Simulation summary

Compound & Symmetry & Case & lab value & Method & Remark & Result \\
\hline
dimolybdenum nitride (Mo$_{2}$N) & P$\bar{3}$1m & - & Mo2N (fcc, Fm-3m): Young's modulus = 401 GPa (film, nanoindentation) & MACE-MPA-0 (machine-learned potential) & - & G$_{VRH}$ 82.90 GPa; modulus of elasticity (Hill average) 227.1 GPa; second-order elastic constant C$_{11}$ 384.3 GPa; second-order elastic constant C$_{12}$ 229.1 GPa; second-order elastic constant C$_{13}$ 247.2 GPa; second-order elastic constant C$_{33}$ 401.8 GPa \\
NiAu2Sn4 & C2/m & - & - & MACE-MPA-0 (machine-learned potential) & - & G$_{VRH}$ 20.60 GPa; modulus of elasticity (Hill average) 56.10 GPa; Poisson's ratio (Voigt–Reuss–Hill average) 0.362; longitudinal sound speed in the polycrystalline material 3.125 km s⁻¹; S-wave velocity of the polycrystalline material 1.455 km s⁻¹; Debye temperature from elastic constants 172.5 K \\
SrPtAl$_{2}$ & P2$_{1}$/m & keeping the SrFeAl$_{2}$ lattice & - & PET-OMat-S (machine-learned potential) & - & G$_{VRH}$ 38.31 GPa; modulus of elasticity (Hill average) 99.10 GPa; Poisson's ratio (Voigt–Reuss–Hill average) 0.293; longitudinal sound speed in the polycrystalline material 4.474 km s⁻¹; S-wave velocity of the polycrystalline material 2.420 km s⁻¹; Debye temperature from elastic constants 289.8 K \\
Rb$_{2}$ZnHgF$_{6}$ & Fm$\bar{3}$m & - & - & PBEsol & - & G$_{VRH}$ 21.62 GPa; modulus of elasticity (Hill average) 58.62 GPa; second-order elastic constant C$_{11}$ 108.3 GPa; second-order elastic constant C$_{12}$ 47.49 GPa; second-order elastic constant C$_{44}$ 17.15 GPa; Poisson's ratio (Voigt–Reuss–Hill average) 0.356 \\
RhAl$_{2}$ & Fm$\bar{3}$m & - & - & PET-MAD-S 1.6 (machine-learned potential) & - & G$_{VRH}$ 30.34 GPa; modulus of elasticity (Hill average) 83.82 GPa; second-order elastic constant C$_{11}$ 172.0 GPa; second-order elastic constant C$_{12}$ 90.43 GPa; second-order elastic constant C$_{44}$ 24.85 GPa; Poisson's ratio (Voigt–Reuss–Hill average) 0.381 \\
KFeO$_{3}$ & Pm$\bar{3}$m & keeping the KOsO$_{3}$ lattice & - & PET-OMat-S (machine-learned potential) & - & G$_{VRH}$ 60.32 GPa; modulus of elasticity (Hill average) 148.2 GPa; second-order elastic constant C$_{11}$ 190.4 GPa; second-order elastic constant C$_{12}$ 41.46 GPa; second-order elastic constant C$_{44}$ 52.39 GPa; Poisson's ratio (Voigt–Reuss–Hill average) 0.229 \\
Ba$_{3}$Ta$_{2}$O$_{3}$S$_{4}$ & P6$_{3}$ & - & - & CHGNet 0.3.0 (machine-learned potential) & - & G$_{VRH}$ 7.11 GPa; modulus of elasticity (Hill average) 19.99 GPa; second-order elastic constant C$_{11}$ 41.91 GPa; second-order elastic constant C$_{12}$ 36.88 GPa; second-order elastic constant C$_{13}$ 24.85 GPa; second-order elastic constant C$_{33}$ 62.92 GPa \\
CoAuCuBi$_{3}$ & P$\bar{3}$m1 & - & - & MACE-MPA-0 (machine-learned potential) & - & G$_{VRH}$ 24.94 GPa; modulus of elasticity (Hill average) 66.77 GPa; second-order elastic constant C$_{11}$ 96.75 GPa; second-order elastic constant C$_{12}$ 56.88 GPa; second-order elastic constant C$_{13}$ 50.76 GPa; second-order elastic constant C$_{33}$ 111.7 GPa \\
Al$_{3}$Mo$_{2}$Cu & P4/mmm & - & - & PET-OMat-S (machine-learned potential) & - & G$_{VRH}$ 50.81 GPa; modulus of elasticity (Hill average) 135.2 GPa; second-order elastic constant C$_{11}$ 166.9 GPa; second-order elastic constant C$_{12}$ 119.9 GPa; second-order elastic constant C$_{13}$ 99.41 GPa; second-order elastic constant C$_{33}$ 235.0 GPa \\
CoAu4Cu5 & P3m1 & - & - & EAM (force field) & - & G$_{VRH}$ 29.35 GPa; modulus of elasticity (Hill average) 82.46 GPa; second-order elastic constant C$_{11}$ 184.6 GPa; second-order elastic constant C$_{12}$ 137.6 GPa; second-order elastic constant C$_{13}$ 109.5 GPa; second-order elastic constant C$_{33}$ 215.3 GPa \\
MnPd2Ni & P4/mmm & - & - & PET-OMat-S (machine-learned potential) & not the ground state & G$_{VRH}$ 47.84 GPa; modulus of elasticity (Hill average) 125.3 GPa; second-order elastic constant C$_{11}$ 166.8 GPa; second-order elastic constant C$_{12}$ 48.09 GPa; second-order elastic constant C$_{13}$ 106.4 GPa; second-order elastic constant C$_{33}$ 145.4 GPa \\
CsZn4Bi2As & No. 123 & - & - & PET-OMat-S (machine-learned potential) & doubtful: the cell is unstable against strain in DFT & G$_{VRH}$ 13.73 GPa; modulus of elasticity (Hill average) 34.71 GPa; second-order elastic constant C$_{11}$ 54.23 GPa; second-order elastic constant C$_{12}$ 21.55 GPa; second-order elastic constant C$_{13}$ 11.79 GPa; second-order elastic constant C$_{33}$ 32.51 GPa \\
Sn$_{2}$Hg$_{2}$SeTe$_{3}$ & C2/m & - & - & PET-MAD-S 1.6 (machine-learned potential) & - & G$_{VRH}$ 16.00 GPa; modulus of elasticity (Hill average) 42.79 GPa; Poisson's ratio (Voigt–Reuss–Hill average) 0.337; longitudinal sound speed in the polycrystalline material 2.887 km s⁻¹; S-wave velocity of the polycrystalline material 1.431 km s⁻¹; Debye temperature from elastic constants 155.2 K \\
AlCu11 & C2/m & - & - & PET-OMat-S (machine-learned potential) & - & G$_{VRH}$ 48.16 GPa; modulus of elasticity (Hill average) 129.5 GPa; Poisson's ratio (Voigt–Reuss–Hill average) 0.345; longitudinal sound speed in the polycrystalline material 4.925 km s⁻¹; S-wave velocity of the polycrystalline material 2.398 km s⁻¹; Debye temperature from elastic constants 350.4 K \\
zinc metasilicate (ZnSiO$_{3}$) & Amm2 & keeping the ZnGeO$_{3}$ lattice & - & SOGGA & - & G$_{VRH}$ 38.61 GPa; modulus of elasticity (Hill average) 96.41 GPa; Poisson's ratio (Voigt–Reuss–Hill average) 0.249; longitudinal sound speed in the polycrystalline material 5.910 km s⁻¹; S-wave velocity of the polycrystalline material 3.419 km s⁻¹ \\
NbRh$_{3}$ & P6$_{3}$/mmc & - & - & PET-OMAD-S (machine-learned potential) & - & G$_{VRH}$ 130.6 GPa; modulus of elasticity (Hill average) 338.4 GPa; second-order elastic constant C$_{11}$ 452.4 GPa; second-order elastic constant C$_{12}$ 198.5 GPa; second-order elastic constant C$_{13}$ 162.5 GPa; second-order elastic constant C$_{33}$ 528.3 GPa \\